Formula	Symmetry	Case	Functional	Remark	Result
TaNb5P6	Imm2	(010) surface, 15.1 Å film	PBEsol	-	workfunction 4.67 eV
WTe₂	-	neutral Te_W in a sheet, periodic cell with 36 atoms	PBEsol	-	separation of the outermost nuclei along the surface normal 4.389 angstrom; mean outward NN displacement Δr around the defect 0.254 angstrom; maximum change in position of a host atom 0.549 angstrom
1T-PtSe2	P-3m1	neutral Se vacancy, under -2% of biaxial strain in the (0001) plane, 27-atom cell, Pt-rich	PBE+D3(BJ)	-	defect formation energy 1.55 eV
Ir₄ZnAlB₄	C2/m, No. 12	neutral V_B (site 1 of 2), supercell size: 30 atoms, reference: pure elements	r²SCAN	doubtful: it includes the strain energy of another functional's geometry	defect formation energy 1.07 eV